compound & symmetry & case & functional & work function [eV] \\
\hline
(10$\bar{1}$1) hexagonal Sn$_{3}$Sc$_{5}$Si surface & P6$_{3}$/mcm, #193 & Sc$_{2}$Si-terminated, with Sn beneath & DFT-r2SCAN & 3.4 \\
(001) tetragonal LaBa$_{2}$B$_{18}$ surface & P4/mmm, #123 & Ba-terminated, with B, 4 B, B and Ba beneath & DFT-r2SCAN & 1.8 \\
LaGa2 & P6/mmm & (0001) surface, ending in La over 2 Ga & DFT-r2SCAN & 3.3 \\
(0001) hexagonal Y$_{5}$Sb$_{3}$ surface & P6$_{3}$/mcm, #193 & Y$_{3}$Sb$_{3}$-terminated, with 2 Y beneath & r²SCAN+rVV10 & 3.6 \\